DFT results

Tc incorporated on the Zr sublattice (TcZr) in monoclinic ZrO2 (N↑ − N↓ equivalent to 0 μB at q = +3 and 1 μB at q = +2) was studied in DD-r2SCAN (remark: the host itself traps this carrier about as well), where its transition level above valence band (+3/+2) equals 0.87 eV and its transition level below conduction band (+3/+2) equals 5.14 eV.
Within DD-r2SCAN, the O–O complex (O_i–O_i) in beta-Si3N4 (P63/m) (total magnetic moment 0 μB for q = 0 and 1 μB for q = -1, metastable configuration at q = 0) is found to have a transition level above valence band (0/-1) of 2.16 eV and a transition level below conduction band (0/-1) of 4.80 eV.
Within HSE, Al on Si's site next to Te on Si's site in diamond cubic Si (Fd-3m) (in its lowest form at each charge) is found to have a transition level above valence band (+1/0) of 1.06 eV, a pressure coefficient of the transition level's height above the valence band (+1/0) of -10 meV/GPa and a pressure coefficient of the transition level's depth below the conduction band (+1/0) of -8 meV/GPa.
Within HISS, N incorporated on the O sublattice (NO) in rutile GeO2 (N↑ − N↓ equivalent to 0 μB at q = +3 and 1 μB at q = +2) (remark: it has rearranged away from the named sites; one charge is never the lowest (negative U); the same atoms are lower as another defect; this method missed its lab check) is found to have a transition level above valence band (+3/+2) of 1.30 eV and a transition level below conduction band (+3/+2) of 3.74 eV.
Antisite Ga on the As sublattice (GaAs) in GaAs (most favourable atomic arrangement for each defect charge) was studied in r²SCAN, where its transition level above valence band (-1/-2) equals 0.54 eV, its pressure coefficient of the transition level's height above the valence band (-1/-2) equals 8 meV/GPa and its pressure coefficient of the transition level's depth below the conduction band (-1/-2) equals 102 meV/GPa.
Within HISS, La incorporated on the Zr sublattice (LaZr) in ordered Hf0.5Zr0.5O2 (Pc) (N↑ − N↓ equivalent to 2 μB at q = +1 and 1 μB at q = 0) (remark: the same atoms are lower as another defect; the host itself traps this carrier about as well; this method missed its lab check) is found to have a transition level above valence band (+1/0) of 0.99 eV and a transition level below conduction band (+1/0) of 5.50 eV.
The N–Hf complex (NO–HfSi) in α-quartz SiO2 (most favourable atomic arrangement for each defect charge) was studied in HSE (remark: its two charges lie on unlike sites or axes; not checked against measurements), where its transition level above valence band (+2/+1) equals 1.36 eV.
Within r2SCAN+rVV10+SOC, a vacancy of Mo beside O on Se's site in free-standing monolayer 2H-MoSe2 (remark: such values missed their lab check) is found to have a transition level above valence band (-1/-2) of 1.67 eV, a transition level below conduction band (-1/-2) of -0.21 eV and a transition level relative to the vacuum level (-1/-2) of -3.81 eV.
nickel interstitial in amorphous In2O3 (energetically preferred site of each cell, arithmetic mean over cells) was studied in HSE06 on r2SCAN geometries (remark: not checked against measurements; a learned potential made the glass; charge or spin leaves the guest in some cells; an electronic state is unsure; this method may prefer other sites), where its transition level above valence band (+3/+2) equals 1.20 eV.
Within r²SCAN, C on La's site in hexagonal La2O3 (P-3m1) (net spin 1 μB at charge 0 and 0 μB at charge -1, in a metastable form at charge 0) (remark: it has rearranged away from the named sites; one charge is never the lowest (negative U); this method missed its lab check) is found to have a transition level above valence band (0/-1) of 1.96 eV and a transition level below conduction band (0/-1) of 2.27 eV.
Within HISS, a Ti vacancy defect (VTi) in tetragonal SrTiO3 (total magnetic moment 1 μB for q = -1 and 0 μB for q = -2, metastable configuration at q = -2) (remark: one charge is never the lowest (negative U); depends on the cell's size; may include a distortion of the host itself; this method missed its lab check) is found to have a transition level above valence band (-1/-2) of 2.28 eV and a transition level below conduction band (-1/-2) of 1.78 eV.
Within r²SCAN, the Zn–N complex (ZnAl–NO) in corundum (Al2O3) (most favourable atomic arrangement for each defect charge) (remark: the pair may not be bound; its two charges lie on unlike sites or axes; not checked against measurements) is found to have a transition level above valence band (-1/-2) of 3.07 eV, a pressure coefficient of the transition level's height above the valence band (-1/-2) of 16 meV/GPa and a pressure coefficient of the transition level's depth below the conduction band (-1/-2) of 34 meV/GPa.
Pt incorporated on the Si sublattice (PtSi) in zircon-type HfSiO4 was studied in HSE (remark: spin-orbit coupling matters here, and is left out; less sure for a partly filled d or f shell; the host's gap may be too narrow), where its transition level above valence band (-1/-2) equals 4.14 eV, its transition level below conduction band (-1/-2) equals 3.11 eV, its transition level above valence band (-2/-4) equals 5.16 eV and its transition level below conduction band (-2/-4) equals 2.08 eV.
The vacancy–S complex (VGa–SN) in GaN (most favourable atomic arrangement for each defect charge) was studied in r²SCAN (remark: the spin is unsure; its two charges lie on unlike sites or axes; not checked against measurements), where its transition level above valence band (+1/0) equals 0.64 eV, its pressure coefficient of the transition level's height above the valence band (+1/0) equals -6 meV/GPa and its pressure coefficient of the transition level's depth below the conduction band (+1/0) equals 42 meV/GPa.
Within HSE, W on Mg's site in MgZnO2 (Pmc21) (an ordered alloy) (remark: spin-orbit coupling matters here, and is left out; less sure for a partly filled d or f shell; the host's gap may be too narrow) is found to have a transition level above valence band (+4/+3) of 1.36 eV, a transition level below conduction band (+4/+3) of 2.50 eV, a transition level above valence band (+3/+2) of 1.91 eV, a transition level below conduction band (+3/+2) of 1.96 eV, a transition level above valence band (+2/+1) of 3.59 eV and a transition level below conduction band (+2/+1) of 0.27 eV.
The Sr–C complex (SrHf–CO) in m-HfO2 (most favourable atomic arrangement for each defect charge) was studied in DD-r2SCAN (remark: its two charges lie on unlike sites or axes; not checked against measurements), where its transition level above valence band (-1/-2) equals 4.21 eV, its pressure coefficient of the transition level's height above the valence band (-1/-2) equals -1 meV/GPa and its pressure coefficient of the transition level's depth below the conduction band (-1/-2) equals 9 meV/GPa.